Simulation summary

- non-crystalline In–Ga–Zn oxide with [In]:[Ga]:[Zn] = 2:1:2, In atom (neighbours O at 2.14, 2.15, 2.17, 2.24 and 2.27 Å; nearest metal Zn at 3.13 Å; 4.27 Å from the defect) at interstitial H (charge 0; as H on metal; nearest metals Zn at 1.7 Å, Ga at 3.0 Å, Zn at 3.4 Å, In at 3.4 Å and In at 3.5 Å): HSE06 on r²SCAN geometries (remark: a learned potential made the glass; the structure isn't a minimum in HSE06; this method's Ga and In couplings were 30 to 70% too small in two measured radicals; the isotropic part lacks core polarization; this form is never the stable one in HSE06) isotropic part of the ¹¹⁵In hyperfine tensor -17.9 MHz, A_min(¹¹⁵In) (hyperfine principal value of smallest magnitude) -15.4 MHz, ¹¹⁵In HFCC (intermediate-magnitude principal component) -19.0 MHz, principal hyperfine parameter Aii of ¹¹⁵In (largest in magnitude) -19.5 MHz
- amorphous InGaZnO4 with a low mass density of 4.75 g cm⁻³, In atom (neighbours O at 2.09, 2.10, 2.14, 2.21 and 2.22 Å; nearest metal Ga at 2.99 Å; 3.76 Å from the defect) at an O vacancy holding one H (charge 0; as H on metal; the missing O was bonded to 1 In, 1 Ga and 1 Zn; nearest metals In at 1.7 Å, Zn at 2.2 Å, Zn at 3.2 Å, In at 3.4 Å and Ga at 3.4 Å): LAK on r²SCAN geometries (remark: not checked against measurements; a learned potential made the glass; the isotropic part lacks core polarization; this form is never the stable one in HSE06) isotropic part of the ¹¹⁵In hyperfine tensor 106 MHz, A_min(¹¹⁵In) (hyperfine principal value of smallest magnitude) 103 MHz, ¹¹⁵In HFCC (intermediate-magnitude principal component) 104 MHz, principal hyperfine parameter Aii of ¹¹⁵In (largest in magnitude) 112 MHz
- non-crystalline In–Ga–Zn oxide with [In]:[Ga]:[Zn] = 3:2:1, In atom (neighbours O at 2.03, 2.11, 2.21 and 2.62 Å; nearest metal Ga at 3.37 Å; 1.85 Å from the defect) with the most spin in its sphere at an O vacancy (charge +1; the missing O was bonded to 2 In and 1 Ga; nearest metals In at 1.8 Å, In at 2.1 Å, Ga at 2.3 Å, In at 3.0 Å and Ga at 3.4 Å): r²SCAN (remark: not checked against measurements; a learned potential made the glass; it may ionize in a larger cell; this method's Ga and In couplings were 30 to 70% too small in two measured radicals; the isotropic part lacks core polarization; this form is never the stable one in HSE06) isotropic part of the ¹¹⁵In hyperfine tensor 4391 MHz, A_min(¹¹⁵In) (hyperfine principal value of smallest magnitude) 4304 MHz, ¹¹⁵In HFCC (intermediate-magnitude principal component) 4308 MHz, principal hyperfine parameter Aii of ¹¹⁵In (largest in magnitude) 4560 MHz
- non-crystalline In–Ga–Zn oxide with [In]:[Ga]:[Zn] = 1:2:1, In atom (neighbours O at 2.08, 2.08, 2.09, 2.16 and 2.27 Å; nearest metal Zn at 2.96 Å; 4.05 Å from the defect) at interstitial H (charge 0; as H on metal; nearest metals Zn at 1.8 Å, Ga at 2.5 Å, Ga at 2.9 Å, Ga at 3.0 Å and Ga at 3.1 Å): HSE06 on r²SCAN geometries (remark: a learned potential made the glass; this method's Ga and In couplings were 30 to 70% too small in two measured radicals; the isotropic part lacks core polarization; this form is never the stable one in HSE06) isotropic part of the ¹¹⁵In hyperfine tensor -16.9 MHz, A_min(¹¹⁵In) (hyperfine principal value of smallest magnitude) -16.5 MHz, ¹¹⁵In HFCC (intermediate-magnitude principal component) -16.9 MHz, principal hyperfine parameter Aii of ¹¹⁵In (largest in magnitude) -17.4 MHz
- non-crystalline In–Ga–Zn oxide with [In]:[Ga]:[Zn] = 5:1:6, In atom (neighbours O at 2.01, 2.06, 2.19, 2.20 and 2.40 Å; nearest metal In at 3.17 Å; 3.94 Å from the defect) at an O vacancy holding two H (charge +1; as one H on metal and a hydroxyl; the missing O was bonded to 2 In and 1 Ga; nearest metals Ga at 1.9 Å, In at 2.4 Å, In at 2.5 Å, Zn at 3.2 Å and Zn at 3.7 Å): HSE06 on r²SCAN geometries (remark: not checked against measurements; a learned potential made the glass; this method's Ga and In couplings were 30 to 70% too small in two measured radicals; the isotropic part lacks core polarization; this form is never the stable one in HSE06) isotropic part of the ¹¹⁵In hyperfine tensor 77.5 MHz, A_min(¹¹⁵In) (hyperfine principal value of smallest magnitude) 75.3 MHz, ¹¹⁵In HFCC (intermediate-magnitude principal component) 75.9 MHz, principal hyperfine parameter Aii of ¹¹⁵In (largest in magnitude) 81.2 MHz
- amorphous oxide of In and Ga in the atomic ratio 1:2, In atom (neighbours O at 2.08, 2.09, 2.23, 2.28, 2.30 and 2.38 Å; nearest metal In at 3.03 Å; 4.56 Å from the defect) at an O vacancy (charge +1; the missing O was bonded to 2 In and 1 Ga; nearest metals Ga at 1.9 Å, In at 2.7 Å, Ga at 3.0 Å, Ga at 3.2 Å and In at 3.2 Å): HSE06 on r²SCAN geometries (remark: not checked against measurements; a learned potential made the glass; it may ionize in a larger cell; this method's Ga and In couplings were 30 to 70% too small in two measured radicals; the isotropic part lacks core polarization; this form is never the stable one in HSE06) isotropic part of the ¹¹⁵In hyperfine tensor 75.5 MHz, A_min(¹¹⁵In) (hyperfine principal value of smallest magnitude) 74.7 MHz, ¹¹⁵In HFCC (intermediate-magnitude principal component) 75.0 MHz, principal hyperfine parameter Aii of ¹¹⁵In (largest in magnitude) 76.7 MHz
- amorphous In-Ga oxide (In:Ga = 1:1), In atom (neighbours O at 2.14, 2.15, 2.16, 2.18, 2.18 and 2.23 Å; nearest metal Ga at 3.04 Å; 4.71 Å from the defect) at an O vacancy (charge +1; the missing O was bonded to 2 In and 1 Ga; nearest metals Ga at 1.7 Å, In at 1.9 Å, In at 2.7 Å, Ga at 3.1 Å and Ga at 3.3 Å): r²SCAN (remark: not checked against measurements; a learned potential made the glass; this method's Ga and In couplings were 30 to 70% too small in two measured radicals; the isotropic part lacks core polarization; this form is never the stable one in HSE06) isotropic part of the ¹¹⁵In hyperfine tensor 56.1 MHz, A_min(¹¹⁵In) (hyperfine principal value of smallest magnitude) 53.2 MHz, ¹¹⁵In HFCC (intermediate-magnitude principal component) 53.4 MHz, principal hyperfine parameter Aii of ¹¹⁵In (largest in magnitude) 61.7 MHz
- amorphous oxide of In and Zn in the atomic ratio 1:3, In atom (neighbours O at 2.12, 2.12, 2.13, 2.16 and 2.30 Å; nearest metal Zn at 2.86 Å; 4.74 Å from the defect) at an O vacancy (charge +1; the missing O was bonded to 2 In and 2 Zn; nearest metals Zn at 1.8 Å, Zn at 2.3 Å, In at 2.4 Å, In at 2.6 Å and Zn at 2.8 Å): r²SCAN (remark: not checked against measurements; a learned potential made the glass; it may ionize in a larger cell; this method's Ga and In couplings were 30 to 70% too small in two measured radicals; the isotropic part lacks core polarization; this form is never the stable one in HSE06) isotropic part of the ¹¹⁵In hyperfine tensor 200 MHz, A_min(¹¹⁵In) (hyperfine principal value of smallest magnitude) 198 MHz, ¹¹⁵In HFCC (intermediate-magnitude principal component) 199 MHz, principal hyperfine parameter Aii of ¹¹⁵In (largest in magnitude) 203 MHz
- amorphous In-Ga-Zn oxide (In:Ga:Zn = 1:4:1), In atom (neighbours O at 2.03, 2.05, 2.08, 2.34 and 2.42 Å; nearest metal Ga at 3.02 Å; 4.96 Å from the defect) at an O vacancy (charge +1; the missing O was bonded to 1 Ga and 2 Zn; nearest metals Ga at 1.8 Å, Zn at 2.0 Å, Zn at 2.3 Å, Ga at 3.2 Å and Ga at 3.5 Å): LAK on r²SCAN geometries (remark: not checked against measurements; a learned potential made the glass; the isotropic part lacks core polarization; this form is never the stable one in HSE06) isotropic part of the ¹¹⁵In hyperfine tensor 147 MHz, A_min(¹¹⁵In) (hyperfine principal value of smallest magnitude) 144 MHz, ¹¹⁵In HFCC (intermediate-magnitude principal component) 144 MHz, principal hyperfine parameter Aii of ¹¹⁵In (largest in magnitude) 154 MHz
- amorphous In-Ga-Zn oxide (In:Ga:Zn = 3:1:1), In atom (neighbours O at 2.06, 2.10, 2.11, 2.12 and 2.24 Å; nearest metal In at 3.19 Å; 2.28 Å from the defect) at an O vacancy (charge +1; the missing O was bonded to 4 In; nearest metals In at 2.2 Å, In at 2.2 Å, In at 2.3 Å, In at 2.3 Å and Ga at 3.8 Å): HSE06 on r²SCAN geometries (remark: not checked against measurements; a learned potential made the glass; it may ionize in a larger cell; this method's Ga and In couplings were 30 to 70% too small in two measured radicals; the isotropic part lacks core polarization; this form is never the stable one in HSE06) isotropic part of the ¹¹⁵In hyperfine tensor 79.8 MHz, A_min(¹¹⁵In) (hyperfine principal value of smallest magnitude) 75.5 MHz, ¹¹⁵In HFCC (intermediate-magnitude principal component) 76.5 MHz, principal hyperfine parameter Aii of ¹¹⁵In (largest in magnitude) 87.4 MHz
- amorphous In-Zn oxide (In:Zn = 1:2), In atom (neighbours O at 2.10, 2.16, 2.20 and 2.37 Å; nearest metal Zn at 2.94 Å; 1.84 Å from the defect) with the most spin in its sphere at an O vacancy (charge +1; the missing O was bonded to 2 In and 2 Zn; nearest metals In at 1.8 Å, Zn at 2.0 Å, In at 2.6 Å, Zn at 3.0 Å and Zn at 3.0 Å): LAK on r²SCAN geometries (remark: not checked against measurements; a learned potential made the glass; the isotropic part lacks core polarization; this form is never the stable one in HSE06) isotropic part of the ¹¹⁵In hyperfine tensor 2796 MHz, A_min(¹¹⁵In) (hyperfine principal value of smallest magnitude) 2704 MHz, ¹¹⁵In HFCC (intermediate-magnitude principal component) 2711 MHz, principal hyperfine parameter Aii of ¹¹⁵In (largest in magnitude) 2974 MHz
- non-crystalline In–Ga–Zn oxide with [In]:[Ga]:[Zn] = 2:1:1, In atom (neighbours O at 2.07, 2.11, 2.15 and 2.22 Å; nearest metal In at 3.12 Å; 2.15 Å from the defect) with the most spin in its sphere at an O vacancy (charge +1; the missing O was bonded to 2 In and 2 Zn; nearest metals In at 2.1 Å, Zn at 2.2 Å, In at 2.3 Å, Zn at 2.5 Å and Zn at 3.5 Å): LAK on r²SCAN geometries (remark: not checked against measurements; a learned potential made the glass; it may ionize in a larger cell; the isotropic part lacks core polarization; this form is never the stable one in HSE06) isotropic part of the ¹¹⁵In hyperfine tensor 1756 MHz, A_min(¹¹⁵In) (hyperfine principal value of smallest magnitude) 1706 MHz, ¹¹⁵In HFCC (intermediate-magnitude principal component) 1709 MHz, principal hyperfine parameter Aii of ¹¹⁵In (largest in magnitude) 1853 MHz